Simulation summary

Compound	Symmetry	System	Functional	Remark	Result
HfSnS2	R-3m	neutral Hf vacancy (V_Hf), 36-atom cell, from the pure elements	SG4	doubtful: it includes the strain energy of another functional's geometry	defect formation energy 3.94 eV
MgPt2Ga	P6_3/mmc	neutral Pt self-interstitial (Pt_i), 32-atom cell	DFT (r2SCAN)	-	largest shift of a host atom 0.410 Å
HfTaAl4	F-43m	-	MS0	-	reflectance at 589 nm 54.65 %; refractive index at 589 nm 4.228; extinction coefficient at 589 nm 3.156; refractive index at 193 nm 1.378; extinction coefficient at 193 nm 2.666
SrZrPI	R3m	(11-20) surface, 6.0 Å film	DFT (r2SCAN)	-	density of states within about 0.2 eV of the Fermi level 0.620 states/eV per atom